Calculated properties

According to fully quasi-harmonic phonons in HSE06 (with r2SCAN's k-mesh correction), AgAsO3 (R-3) has a mean linear thermal expansivity at T = 300 K from fully quasi-harmonic HSE06 phonons of 11.2 ×10⁻⁶ K⁻¹. According to fully quasi-harmonic phonons in HSE06 (with r2SCAN's k-mesh correction), calcium thiosilicate (Pnma) has a mean linear thermal expansivity at T = 300 K from fully quasi-harmonic HSE06 phonons of 10.0 ×10⁻⁶ K⁻¹.